Formula & System & Method & Remark & Result \\
\hline
the reaction CNC(CH3)(O)NC* → CNC(CH3)NC* + O* on Ni(111) & - & harmonic transition-state theory on rev-vdW-DF2 & this method missed its lab check on barriers & log10 of the forward rate constant in s⁻¹ at 200 °C 11.0; log10 of the forward rate constant in s⁻¹ at 300 °C 11.3; log10 of the forward rate constant in s⁻¹ at 400 °C 11.5; log10 of the reverse reaction rate per site in s⁻¹ at unit coverages and 300 °C -1.2 \\
surface reaction CH3C_ads → CH3_ads + C_ads at the Al/Rh-terminated (110) surface of RhAl & - & harmonic transition-state theory on optB88-vdW//rev-vdW-DF2 & the same calculation in rev-vdW-DF2 missed its lab check on barriers & log10 of the forward rate constant in s⁻¹ at 200 °C -7.6; log10 of the forward rate constant in s⁻¹ at 300 °C -4.1; log10 of the forward rate constant in s⁻¹ at 400 °C -1.7; log10 of the reverse reaction rate per site in s⁻¹ at unit coverages and 300 °C 6.1 \\
carbon-depositing step COH* → OH* + C* on the (321) face of molybdenum & - & harmonic transition-state theory on optB88-vdW//rev-vdW-DF2 & the same calculation in rev-vdW-DF2 missed its lab check on barriers & log10 of the forward rate constant in s⁻¹ at 200 °C 10.5; log10 of the forward rate constant in s⁻¹ at 300 °C 11.0; log10 of the forward rate constant in s⁻¹ at 400 °C 11.3; log10 of the reverse reaction rate per site in s⁻¹ at unit coverages and 300 °C -5.3 \\
*Al(C2H5)3Cl + *NiCl → *Al(C2H5)2Cl + *Ni(C2H5)Cl on the mixed Al/Ni-terminated NiAl(110) surface & - & harmonic transition-state theory on rev-vdW-DF2 & this method missed its lab check on barriers; only an estimate, as no saddle converged & log10 k_fwd (s⁻¹ per site, unit coverages) at 200 °C 13.0; log10 k_fwd (s⁻¹ per site, unit coverages) at 300 °C 13.1; log10 k_fwd (s⁻¹ per site, unit coverages) at 400 °C 13.1; log10 of the reverse reaction rate per site in s⁻¹ at unit coverages and 300 °C 4.1 \\
SiI2OC(CH3)(CHC(CH3)(O))_ad → acac_ad + SiI2_ad on CoSi2(111) (Si termination) & acac: acetylacetonate & harmonic transition-state theory on optB88-vdW//rev-vdW-DF2 & the same calculation in rev-vdW-DF2 missed its lab check on barriers & log10 of the forward rate constant in s⁻¹ at 200 °C 8.6; log10 of the forward rate constant in s⁻¹ at 300 °C 9.7; log10 of the forward rate constant in s⁻¹ at 400 °C 10.4; log10 of the reverse reaction rate per site in s⁻¹ at unit coverages and 300 °C 11.0 \\
reaction star-C4* → CCC* + C* on Al/Co-terminated CoAl(110) & star-C4: three bare carbon atoms around a fourth & harmonic transition-state theory on optB88-vdW//rev-vdW-DF2 & the same calculation in rev-vdW-DF2 missed its lab check on barriers; the program warned about an electronic state & log10 of the forward rate constant in s⁻¹ at 200 °C 7.3; log10 of the forward rate constant in s⁻¹ at 300 °C 8.3; log10 of the forward rate constant in s⁻¹ at 400 °C 9.1; log10 of the reverse reaction rate per site in s⁻¹ at unit coverages and 300 °C -3.1 \\
WF6* + Si* → WF5* + SiF* on W(110) & - & harmonic transition-state theory on rev-vdW-DF2 & this method missed its lab check on barriers; an adsorbed state has a lower form, perhaps behind a barrier & log10 k_fwd (s⁻¹ per site, unit coverages) at 200 °C 5.5; log10 k_fwd (s⁻¹ per site, unit coverages) at 300 °C 6.9; log10 k_fwd (s⁻¹ per site, unit coverages) at 400 °C 7.8 \\
cyclo[C(C)CHCHC(CC)CHCH]* → CHCHC(CC)CHCHCC* on Ru(0001) & - & harmonic transition-state theory on r²SCAN+rVV10//rev-vdW-DF2 & the same calculation in rev-vdW-DF2 missed its lab check on barriers & log10 of the forward rate constant in s⁻¹ at 200 °C 0.8; log10 of the forward rate constant in s⁻¹ at 300 °C 3.0; log10 of the forward rate constant in s⁻¹ at 400 °C 4.6; base-10 logarithm of the reverse reaction rate constant in s⁻¹ at 300 °C 6.4 \\
cleavage of adsorbed SiH4 into adsorbed SiH3 and one H adatom on the Si-terminated (021) face of TiSi2 in the C49 structure (lattice constants ordered a < c < b) & - & harmonic transition-state theory on rev-vdW-DF2 & this method missed its lab check on barriers & log10 of the forward rate constant in s⁻¹ at 200 °C 12.1; log10 of the forward rate constant in s⁻¹ at 300 °C 12.1; log10 of the forward rate constant in s⁻¹ at 400 °C 12.1; log10 of the reverse reaction rate per site in s⁻¹ at unit coverages and 300 °C 2.7; log10 of the reactive sticking probability at 300 °C -1.3 \\
the reaction MoF5* → MoF4* + F* on Si-terminated tetragonal MoSi2(112) precovered with 7.3 H per nm² & 1.24 nm² cell & harmonic transition-state theory on rev-vdW-DF2 & this method missed its lab check on clean surfaces' barriers; the surface itself rearranges; the layer rearranges into a higher form than its reference, and a lower one may exist; no saddle, as the path falls straight to the products; may be too fast, as any rise to the separated fragments isn't counted; further bonds break past the saddle & log10 of the forward rate constant in s⁻¹ at 200 °C 11.6; log10 of the forward rate constant in s⁻¹ at 300 °C 11.7; log10 of the forward rate constant in s⁻¹ at 400 °C 11.8 \\
CH2CH2OH(ads) → CH2CHOH(ads) + H(ads) on the Co(0001) surface & - & harmonic transition-state theory on optB88-vdW//rev-vdW-DF2 & the same calculation in rev-vdW-DF2 missed its lab check on barriers & log10 of the forward rate constant in s⁻¹ at 200 °C 9.0; log10 of the forward rate constant in s⁻¹ at 300 °C 9.6; log10 of the forward rate constant in s⁻¹ at 400 °C 10.1; log10 of the reverse reaction rate per site in s⁻¹ at unit coverages and 300 °C 6.3 \\
elementary step C2H4_ad → 2 CH2_ad on Si-terminated Mo3Si(110) & - & harmonic transition-state theory on optB88-vdW//rev-vdW-DF2 & the same calculation in rev-vdW-DF2 missed its lab check on barriers & log10 of the forward rate constant in s⁻¹ at 200 °C 3.3; log10 of the forward rate constant in s⁻¹ at 300 °C 5.0; log10 of the forward rate constant in s⁻¹ at 400 °C 6.2; log10 of the reverse reaction rate per site in s⁻¹ at unit coverages and 300 °C 6.2; log10 of the reactive sticking probability at 300 °C -5.4 \\
the reaction Ta(NH3)Cp(CO)2* → TaCp(CO)2* + NH3* on N-terminated ε-TaN(10-11) & - & harmonic transition-state theory on optB88-vdW//rev-vdW-DF2 & the same calculation in rev-vdW-DF2 missed its lab check on barriers; a bond is so stretched that an adsorbate may be little more than its pieces; a pose with a barely broken bond is lower; the barrier may be far too high, as the path may not begin at the reactant's lowest pose; only an estimate, as no saddle converged & log10 of the forward rate constant in s⁻¹ at 200 °C 11.0; log10 of the forward rate constant in s⁻¹ at 300 °C 11.5; log10 of the forward rate constant in s⁻¹ at 400 °C 11.8 \\
reaction SiN(C(CH3)(NCH(CH3)2))(CH(CH3)2)* → iPr-amd* + Si* on Co/Si-terminated CoSi(100) & iPr-amd: N,N'-diisopropylacetamidinate & harmonic transition-state theory on r²SCAN+rVV10//rev-vdW-DF2 & the same calculation in rev-vdW-DF2 missed its lab check on barriers; no saddle, as the path falls straight to the products; the slab's lower magnetic state isn't used & log10 of the forward rate constant in s⁻¹ at 200 °C 10.1; log10 of the forward rate constant in s⁻¹ at 300 °C 10.4; log10 of the forward rate constant in s⁻¹ at 400 °C 10.7; log10 of the reverse reaction rate per site in s⁻¹ at unit coverages and 300 °C 6.5 \\
reaction Ni(CH3CH(CH3)NC(CH2)NCH(CH3)CH3)(iPr-amd)* → Ni(iPr-amd)* + CH3CH(CH3)NC(CH2)NCH(CH3)CH3* on Ni/Si-terminated NiSi(111) & iPr-amd: N,N'-diisopropylacetamidinate & harmonic transition-state theory on rev-vdW-DF2 & this method missed its lab check on barriers; the barrier may be far too high, as the path may not begin at the reactant's lowest pose & log10 of the forward rate constant in s⁻¹ at 200 °C 6.8; log10 of the forward rate constant in s⁻¹ at 300 °C 8.0; log10 of the forward rate constant in s⁻¹ at 400 °C 8.9; log10 of the reverse reaction rate per site in s⁻¹ at unit coverages and 300 °C -6.1 \\
carbon-depositing step CC(O)O* → CO2* + C* on the (111) face of iridium & - & harmonic transition-state theory on RPBE//rev-vdW-DF2 & - & log10 of the forward rate constant in s⁻¹ at 200 °C 7.9; log10 of the forward rate constant in s⁻¹ at 300 °C 8.9; log10 of the forward rate constant in s⁻¹ at 400 °C 9.6; log10 of the reverse reaction rate per site in s⁻¹ at unit coverages and 300 °C 1.8 \\
Cp(ads) → cyclo[CCHCHCHCH](ads) + H(ads) on the Si-terminated (10-12) surface of NbSi2 & - & harmonic transition-state theory on rev-vdW-DF2 & this method missed its lab check on barriers & log10 of the forward rate constant in s⁻¹ at 200 °C 4.5; log10 of the forward rate constant in s⁻¹ at 300 °C 6.1; log10 of the forward rate constant in s⁻¹ at 400 °C 7.2 \\
*Al(N(CH3)2)3I → *Al(N(CH3)2)2I + *N(CH3)2 on Al3Ta(110) (Al-terminated) & - & harmonic transition-state theory on r²SCAN+rVV10//rev-vdW-DF2 & the same calculation in rev-vdW-DF2 missed its lab check on barriers; the barrier may be too low, as DFT didn't follow the whole path & log10 of the forward rate constant in s⁻¹ at 200 °C 10.2; log10 of the forward rate constant in s⁻¹ at 300 °C 10.7; log10 of the forward rate constant in s⁻¹ at 400 °C 11.0; log10 of the reverse reaction rate per site in s⁻¹ at unit coverages and 300 °C -0.4 \\
reaction Rh(CH3C(O)CHC(CH2)O)(acac)2* → Rh(acac)2* + CH3C(O)CHC(CH2)O* on Rh(111) & acac: acetylacetonate & harmonic transition-state theory on r²SCAN+rVV10//rev-vdW-DF2 & the same calculation in rev-vdW-DF2 missed its lab check on barriers; the slab's lower magnetic state isn't used & log10 of the forward rate constant in s⁻¹ at 200 °C 3.1; log10 of the forward rate constant in s⁻¹ at 300 °C 5.1; log10 of the forward rate constant in s⁻¹ at 400 °C 6.5; log10 of the reverse reaction rate per site in s⁻¹ at unit coverages and 300 °C 0.7 \\
the reaction CH3C* → CH3* + C* on Pt(111) & - & harmonic transition-state theory on optB88-vdW//rev-vdW-DF2 & the same calculation in rev-vdW-DF2 missed its lab check on barriers & log10 of the forward rate constant in s⁻¹ at 200 °C -6.3; log10 of the forward rate constant in s⁻¹ at 300 °C -2.9; log10 of the forward rate constant in s⁻¹ at 400 °C -0.5; log10 of the reverse reaction rate per site in s⁻¹ at unit coverages and 300 °C 3.9 \\
reaction Ti(CH3CH(CH3)O)3(NH3)* → Ti(CH3CH(CH3)O)3* + NH3* on N/Ti-terminated TiN(100) & - & harmonic transition-state theory on r²SCAN+rVV10//rev-vdW-DF2 & the same calculation in rev-vdW-DF2 missed its lab check on barriers; the saddle is mainly another motion than the bond's breaking & log10 of the forward rate constant in s⁻¹ at 200 °C 10.0; log10 of the forward rate constant in s⁻¹ at 300 °C 10.6; log10 of the forward rate constant in s⁻¹ at 400 °C 10.9; log10 of the reverse reaction rate per site in s⁻¹ at unit coverages and 300 °C 10.6 \\
dissociation of adsorbed Al(C2H5)2F into adsorbed Al(C2H5)F and C2H5 on the Al-terminated RuAl(100) surface & - & harmonic transition-state theory on optB88-vdW//rev-vdW-DF2 & the same calculation in rev-vdW-DF2 missed its lab check on barriers & log10 of the forward rate constant in s⁻¹ at 200 °C 4.3; log10 of the forward rate constant in s⁻¹ at 300 °C 5.8; log10 of the forward rate constant in s⁻¹ at 400 °C 6.8; log10 of the reverse reaction rate per site in s⁻¹ at unit coverages and 300 °C 8.3; log10 of the reactive sticking probability at 300 °C 0.0 \\
surface reaction WOF4(ads) + SiH3(ads) → WOF3(ads) + SiH3F(ads) on Si-terminated tetragonal WSi2(112) & - & harmonic transition-state theory on optB88-vdW//rev-vdW-DF2 & the same calculation in rev-vdW-DF2 missed its lab check on barriers; the path may rise further; only an estimate, as no saddle converged & log10 k_fwd (s⁻¹ per site, unit coverages) at 200 °C 7.7; log10 k_fwd (s⁻¹ per site, unit coverages) at 300 °C 8.2; log10 k_fwd (s⁻¹ per site, unit coverages) at 400 °C 8.6; log10 of the reverse reaction rate per site in s⁻¹ at unit coverages and 300 °C -1.1 \\
the reaction COOH* → CO* + OH* on Sc/Si-terminated ScSi(010) (axes c < a < b) & - & harmonic transition-state theory on optB88-vdW//rev-vdW-DF2 & the same calculation in rev-vdW-DF2 missed its lab check on barriers; the program warned about an electronic state; the saddle is mainly another motion than the bond's breaking & log10 of the forward rate constant in s⁻¹ at 200 °C 9.7; log10 of the forward rate constant in s⁻¹ at 300 °C 10.3; log10 of the forward rate constant in s⁻¹ at 400 °C 10.7; log10 of the reverse reaction rate per site in s⁻¹ at unit coverages and 300 °C -2.3 \\
reaction C2H6* → 2 CH3* on Si-terminated ZrSi2(021) (axes c < a < b) & - & harmonic transition-state theory on RPBE//rev-vdW-DF2 & the reactant is unbound in this method, so this means little & log10 of the forward rate constant in s⁻¹ at 200 °C -11.6; log10 of the forward rate constant in s⁻¹ at 300 °C -7.4; log10 of the forward rate constant in s⁻¹ at 400 °C -4.4 \\
reaction Sc(Me-amd)* + H* → Sc* + HMe-amd* on Al/Sc-terminated Al3Sc(111) & HMe-amd: N,N'-dimethylacetamidine, Me-amd: N,N'-dimethylacetamidinate & harmonic transition-state theory on rev-vdW-DF2 & this method missed its lab check on barriers; the saddle is only one stage's, and another may be higher; the barrier may be too low, as DFT didn't follow the whole path; DFT didn't follow the whole path & log10 k_fwd (s⁻¹ per site, unit coverages) at 200 °C -14.9; log10 k_fwd (s⁻¹ per site, unit coverages) at 300 °C -10.3; log10 k_fwd (s⁻¹ per site, unit coverages) at 400 °C -7.1; log10 of the reverse reaction rate per site in s⁻¹ at unit coverages and 300 °C 6.6 \\
CH3CHCH_ad → CH3CCH_ad + H_ad on Al-terminated γ-TiAl (110) & - & harmonic transition-state theory on optB88-vdW//rev-vdW-DF2 & the same calculation in rev-vdW-DF2 missed its lab check on barriers; the saddle is mainly another motion than the bond's breaking & log10 of the forward rate constant in s⁻¹ at 200 °C 7.4; log10 of the forward rate constant in s⁻¹ at 300 °C 8.3; log10 of the forward rate constant in s⁻¹ at 400 °C 9.0; log10 of the reverse reaction rate per site in s⁻¹ at unit coverages and 300 °C 2.0 \\
the reaction Mo(NH3)F6* → Mo(NH2)F6* + H* on Mo/N-terminated β-Mo2N(001) & - & harmonic transition-state theory on RPBE//rev-vdW-DF2 & the barrier may be too low, as DFT didn't follow the whole path & log10 of the forward rate constant in s⁻¹ at 200 °C -9.2; log10 of the forward rate constant in s⁻¹ at 300 °C -5.7; log10 of the forward rate constant in s⁻¹ at 400 °C -3.2; log10 of the reverse reaction rate per site in s⁻¹ at unit coverages and 300 °C -2.4 \\
dissociation of SiIOC(CH3)(CHC(CH3)(O))* into acac* and SiI* on Ru/Si-terminated RuSi(110) (CsCl structure) & acac: acetylacetonate & harmonic transition-state theory on RPBE//rev-vdW-DF2 & - & log10 of the forward rate constant in s⁻¹ at 200 °C 4.1; log10 of the forward rate constant in s⁻¹ at 300 °C 5.4; log10 of the forward rate constant in s⁻¹ at 400 °C 6.4; log10 of the reverse reaction rate per site in s⁻¹ at unit coverages and 300 °C 8.1 \\
the reaction (MeCp)* → cyclo[C(CH2)CHCHCHCH]* + H* on Si-terminated PtSi(011) (axes b < a < c) & - & harmonic transition-state theory on optB88-vdW//rev-vdW-DF2 & the same calculation in rev-vdW-DF2 missed its lab check on barriers; the barrier may be too low, as DFT didn't follow the whole path & log10 of the forward rate constant in s⁻¹ at 200 °C 6.0; log10 of the forward rate constant in s⁻¹ at 300 °C 7.3; log10 of the forward rate constant in s⁻¹ at 400 °C 8.3; log10 of the reverse reaction rate per site in s⁻¹ at unit coverages and 300 °C 0.6 \\
NH2* + O* → NH* + OH* on Al-terminated Al3Ti(110) & - & harmonic transition-state theory on optB88-vdW//rev-vdW-DF2 & the same calculation in rev-vdW-DF2 missed its lab check on barriers & log10 k_fwd (s⁻¹ per site, unit coverages) at 200 °C 4.9; log10 k_fwd (s⁻¹ per site, unit coverages) at 300 °C 6.3; log10 k_fwd (s⁻¹ per site, unit coverages) at 400 °C 7.3; log10 of the reverse reaction rate per site in s⁻¹ at unit coverages and 300 °C 10.9 \\
formation of HCl* and OH* from H2O* and Cl* on the Si-terminated (011) facet of IrSi (unit cell with b < a < c) & - & harmonic transition-state theory on RPBE//rev-vdW-DF2 & only an estimate, as no saddle converged & log10 k_fwd (s⁻¹ per site, unit coverages) at 200 °C 8.2; log10 k_fwd (s⁻¹ per site, unit coverages) at 300 °C 9.0; log10 k_fwd (s⁻¹ per site, unit coverages) at 400 °C 9.6; log10 of the reverse reaction rate per site in s⁻¹ at unit coverages and 300 °C 11.2 \\